Simulation summary

PBEsol gives W2VTa3C3 [P3m1] a minimum optical phonon frequency ω_min at the Γ point (imaginary modes negative) of 60.08 1/cm, a phonon-limited in-plane resistivity ρab at 300 K of 21.12 uOhm cm, a c-axis resistivity due to electron-phonon scattering at 300 K of 22.14 uOhm cm, an electron-phonon coupling constant λ of 0.349 and an electron mean free path (EMFP) at 300 K of 7.097 nm.

PET-OMat-S (machine-learned potential) predicts that SnNiLa [P63/mmc] has a minimum optical phonon frequency ω_min at the Γ point (imaginary modes negative) of -29.50 1/cm.

r2SCAN gives GeSnO4 [P21/c] a minimum optical phonon frequency ω_min at the Γ point (imaginary modes negative) of 138.2 1/cm, an average κL at 300 K of 20.53 W/m-K and an average lattice thermal conductivity of the isotopically pure crystal at 300 K of 21.24 W/m-K.

r2SCAN predicts that Zn5S2Se2Te [R3m] (+1.5% biaxial strain in the (10-10) plane) has a minimum optical phonon frequency ω_min at the Γ point (imaginary modes negative) of 36.34 1/cm.

r2SCAN predicts that Cd2SnRb2Te4 [C2/m] has a minimum optical phonon frequency ω_min at the Γ point (imaginary modes negative) of 20.80 1/cm, a mean high-frequency relative permittivity of 7.095 and a n_avg (long-wavelength limit, mean over directions) of 2.664.

PBEsol gives BaCaF2 [R-3m] (+1.6% uniaxial strain along [11-20]) a minimum optical phonon frequency ω_min at the Γ point (imaginary modes negative) of 105.1 1/cm.

PBEsol predicts that InB4P5 [R3m] has a minimum optical phonon frequency ω_min at the Γ point (imaginary modes negative) of 31.27 1/cm.

r2SCAN predicts that Hg2Mg2Ca [I4/mmm] (on the lattice of CaMg2Au2) has a minimum optical phonon frequency ω_min at the Γ point (imaginary modes negative) of 59.35 1/cm.

PET-OMAD-S (machine-learned potential) gives ordered PtS0.5Se0.5 [P-4m2] (-2% uniaxial strain along [110]) a minimum optical phonon frequency ω_min at the Γ point (imaginary modes negative) of 94.58 1/cm.

HSE12 predicts that Sc3MgO [Pm-3m] has a minimum optical phonon frequency ω_min at the Γ point (imaginary modes negative) of 219.1 1/cm.

r2SCAN gives GaAlCuS3Br [Cm] a minimum optical phonon frequency ω_min at the Γ point (imaginary modes negative) of 54.34 1/cm, a mean high-frequency relative permittivity of 5.378 and a n_avg (long-wavelength limit, mean over directions) of 2.319.

PBEsol gives Ta2K3SbO9 [P-3m1] a minimum optical phonon frequency ω_min at the Γ point (imaginary modes negative) of 153.7 1/cm, a mean high-frequency relative permittivity of 4.844, a n_avg (long-wavelength limit, mean over directions) of 2.201 and a birefringence Δn (ne − no) of -0.015.